Calculated properties

We ran TPSS on Pt2CuAl in P4/mmm and found that its formation enthalpy is -0.7 eV per atom.
We ran DFT (r2SCAN) on Sr2In2Si2PN5 in P1 and found that its formation enthalpy is -0.8 eV per atom.
We ran PET-OMAD-S (machine-learned potential) on Rh3Cu in P4/mmm and found that its formation enthalpy is 0.0 eV per atom.
We ran SOGGA11 on Zr2C in P-31m and found that its formation enthalpy is -0.8 eV per atom.
We ran DFT (LDA) on BaBe2Sb2 in I4/mmm (remark: doubtful: it includes the strain energy of another functional's geometry) and found that its formation enthalpy is -0.3 eV per atom.
We ran hybrid DFT (HSE06) on CaAg2Ge in R-3m and found that its formation enthalpy is -0.2 eV per atom.
We ran PET-OMat-S (machine-learned potential) on Ba3SrN4Cl2 in P1 and found that its formation enthalpy is -1.3 eV per atom.
We ran DFT (LDA) on Y3ScC2S2 in P3m1 (remark: doubtful: it includes the strain energy of another functional's geometry) and found that its formation enthalpy is -1.4 eV per atom.
When TiNbIn in I4mm is calculated with DFT (r2SCAN), the formation enthalpy is -0.1 eV per atom.
When Zr4N3 in Cmmm is calculated with DFT (r2SCAN), the formation enthalpy is -1.7 eV per atom.
When MgCd2BeSSe3 in Pm is calculated with PET-OMAD-S (machine-learned potential), the formation enthalpy is -0.7 eV per atom.
We ran r2SCAN+D3(BJ)-ATM on Ta2O5 in Cmmm and found that its formation enthalpy is -3.1 eV per atom. In experiments on Ta2O5 (phase not stated), the formation enthalpy is -2090 kJ/mol, or -3.09 eV/atom (298 K).